Computed values

We ran revPBE on La2CuO4 (Fmmm) and found that its electronic DOS in a window of about ±0.4 eV centered on the Fermi energy is 0.234 states/eV per atom.

When HfScW2VMo (Cm) is calculated with r2SCAN, the electronic DOS in a window of about ±0.4 eV centered on the Fermi energy is 1.140 states/eV per atom and the E_mix (ref. HfScW2Mo2 and HfScW2V2, both Imm2) is -19.02 meV atom⁻¹.

When Sc_Hf in AlB2-type hafnium diboride (on 1 of 8 sublattice sites) is calculated with LAK, the electronic DOS in a window of about ±0.4 eV centered on the Fermi energy is 0.089 states/eV per atom.

When neutral Vac_C (3-fold site) in TaSi3C2Ge2 (Pm) (supercell of 32 atoms) is calculated with PBE, the electronic DOS in a window of about ±0.4 eV centered on the Fermi energy is 0.248 states/eV per atom.